{"formula": "polar orthorhombic HfO2", "sg": "Pca21, No. 29", "case": "La atom occupying a Hf lattice site complexed with a Ta atom occupying a Hf lattice site, charge -3, spin 1/2, about C1 symmetry, nucleus: Hf with 7 O at 2.07 to 2.50 Å, 3.05 Å from the atom with the most spin", "xc": "HSE06", "remark": "the electron may be partly the host's own", "∫(ρ↑ − ρ↓) dV over the atom's Voronoi cell [electrons]": 0.096, "s contribution to the site's PAW-sphere spin magnetisation [electrons]": 0.001, "p contribution to the site's PAW-sphere spin magnetisation [electrons]": 0.002, "d contribution to the site's PAW-sphere spin magnetisation [electrons]": 0.063}
{"formula": "intermediate in the aqueous cleavage of the Si-O bond of Si(CH3)(OH)2-OSiH3 (a cluster model of a low-k organosilicate) by water (helped by acetic acid)", "case": "3 further explicit waters, etchant at 1 mol/L, associative path; at this point: adduct", "xc": "B3LYP-D4/C-PCM", "Si-O bond distance (bond to the leaving group) [angstrom]": 1.774}
{"formula": "amorphous Ga-Zn oxide (Ga:Zn = 1:5)", "case": "Zn atom (bonded to 4 O; 2.63 Å from the defect) at interstitial H (charge -1; as a hydroxyl; nearest metals Ga at 2.2 Å, Ga at 2.5 Å, Zn at 2.6 Å, Zn at 2.6 Å and Zn at 2.9 Å)", "xc": "HSE06 on r²SCAN geometries", "remark": "such values missed their lab check; a learned potential made the glass; it may ionize in a larger cell; metals trap two of the electrons, and in HSE06 such forms are almost never as stable as charge +1", "⁶⁷Zn quadrupole coupling constant (C_Q) [MHz]": 7.3}
{"formula": "F-bearing fluorinated hexagonal La2O3(0001), restructured, after 0.8 HF/nm² have adsorbed", "case": "1.20 nm² cell", "xc": "rev-vdW-DF2//r²SCAN+rVV10", "remark": "a rebuilt layer, which a real surface needn't reach", "vacuum level offset between the modified and unmodified surfaces (modified minus unmodified), referenced to the bulk-like region of the slab [eV]": -0.25}
{"formula": "Cu", "sg": "Fm-3m, No. 225", "case": "Sb randomly substituted for Cu, 2.9 per 100 lattice sites, atoms at rest, averaged over directions", "xc": "r²SCAN + Kubo-Greenwood on PBEsol geometries", "residual resistivity ρ0 [μΩ-cm]": 11.3, "residual resistivity per unit defect concentration [μΩ cm per % of sites]": 3.9}
{"formula": "NiSi2", "sg": "Fm-3m", "case": "Cl at a vacancy of Si near Si on Ni's site", "xc": "LAK + defect scattering theory", "remark": "not checked against measurements; the real crystal may never be dilute in its defects", "dilute-limit defect resistivity per at.% [μΩ cm per at.%]": 39.7}
{"formula": "RuAl", "sg": "Pm-3m, No. 221", "case": "vacancy-assisted In migration, on Ru's site, paired with a vacancy of Ru", "xc": "RPBE on r²SCAN geometries", "remark": "not checked against measurements", "solute–vacancy binding energy (positive = attractive) [eV]": 0.22}
{"formula": "otherwise H-passivated Si(001)-(2 × 1) surface", "case": "reaction GeCl3* + H* → GeCl2* + HCl(g) (elimination from an adsorbed fragment; the group's Cl leaves with the other site's H) at the two atoms of one dimer (Si-GeCl3 and Si-H), 2.36 nm² cell", "xc": "rev-vdW-DF2//r²SCAN+rVV10", "remark": "not checked against measurements; the path's product lies well above the lowest", "energy of the separated products relative to the initial state [eV]": 2.75, "surface reaction energy before desorption of the gaseous product [eV]": 2.42, "volatile by-product desorption energy [eV]": 0.32}
{"formula": "α-cristobalite SiO2(101) with 4.9 single silanols per nm²", "case": "band of the O-H stretch of weakly hydrogen-bonded OH bonded to Si (2 modes per cell) at the reacting site after the step O-H* + HfCl4 → O-HfCl3* + HCl, 1.6 nm² cell", "xc": "PBEsol", "remark": "not checked against measurements; the product may have lower forms", "integrated IR absorption intensity per cell, polarised along the surface normal [km/mol]": 140}
{"formula": "Ge–Cl bond cleavage in Ge(OH)3-Cl by HCl in aqueous solution", "case": "3 further explicit waters, etchant at 1 mol/L, its parts already together, associative path", "xc": "r²SCAN-D4/SMD//B3LYP-D4", "remark": "this method missed its lab check; in ωB97M-V/SMD it lies below a neighboring minimum, so is no barrier from that side", "Gibbs free energy of the first transition state (Ge-Cl bond formation) relative to the separated reactants at 25 °C [kJ/mol]": 19.4, "ΔG(isolated reactants → transition state 2) for cleavage of the Ge–Cl bond at 25 °C [kJ/mol]": 19.7}
{"formula": "(2×2)-O_hcp/Ru(0001) at θ_O = 0.25", "case": "C atom (in C14H17Ru; bonded to H, 2 C and Ru; one of 7 alike) of the adsorbed product of the step Ru(EtCp)2 → C14H17Ru* + H* (Ru(EtCp)2 dissociates at a C-H bond of an ethyl's CH3), coverage 0.99 per nm²", "xc": "PBEsol ΔSCF on r²SCAN+rVV10 geometries", "remark": "not checked against measurements; the product may have lower forms", "core-level C 1s binding-energy shift (relative to C bonded to H, 2 C and Ru in gaseous Ru(EtCp)2, the lower in binding energy of 2 such, after adding the adsorbate-free surface's work function) [eV]": -0.18}
{"formula": "bcc Mo symmetric tilt Σ9 (221)/[1-10] GB with La solute", "case": "substituting on the most compressed Mo site, one solute atom per 0.89 nm²", "xc": "r2SCAN", "remark": "this method missed its lab check", "E_seg relative to a substitutional site in bulk Mo (negative if bound) [eV]": -0.38}
{"formula": "wurtzite ZnO", "sg": "P63mc, No. 186", "case": "Si atom occupying a Zn lattice site complexed with a Sn atom occupying a Zn lattice site, charge +2, Cs symmetry, local vibrational mode: the 3rd highest of 6", "xc": "RPBE at r²SCAN's lattice", "remark": "its lab check passed, but had no case like this", "harm. freq. [cm^-1]": 815}
{"formula": "amorphous In-Ga-O with In:Ga = 2:1", "case": "O atom (bonded to 1 In and 2 Ga; 2.67 Å from the defect) at interstitial H (charge +1; as a hydroxyl; nearest metals In at 2.3 Å, In at 2.6 Å, In at 2.7 Å, In at 2.7 Å and Ga at 3.0 Å)", "xc": "r2SCAN", "remark": "such values missed their lab check; a learned potential made the glass", "¹⁷O quadrupole coupling constant (C_Q) [MHz]": 5.65, "asymmetry parameter η of the electric field gradient tensor": 0.15}
{"formula": "gas-phase abstraction Pt(CH3)2(cod) + F → Pt(CH2)(CH3)(cod) + HF", "case": "cod: 1,5-cyclooctadiene", "xc": "ωB97X-D3(BJ)", "ΔS_rxn at 298 K and 1 bar [J/(mol K)]": 22.7, "ΣZPE(products) − ΣZPE(reactants) [kJ/mol]": -10.0}
{"formula": "amorphous In-Zn-O with In:Zn = 1:5", "case": "Zn atom (neighbours O at 1.89, 1.90, 1.91 and 2.26 Å; nearest metal Zn at 2.89 Å; 2.17 Å from the defect) at interstitial H (charge +1; as a hydroxyl; nearest metals Zn at 2.2 Å, Zn at 2.4 Å, Zn at 2.4 Å, Zn at 2.7 Å and In at 2.7 Å)", "xc": "HSE06 ΔSCF on r²SCAN geometries", "remark": "not checked against measurements; a learned potential made the glass; includes a lasting rearrangement of the glass; without the cell's charged background, about 0.2 eV higher per unit of positive charge", "XPS chemical shift ΔEb of the Zn 2p level relative to its mean in the defect-free film [eV]": 0.41}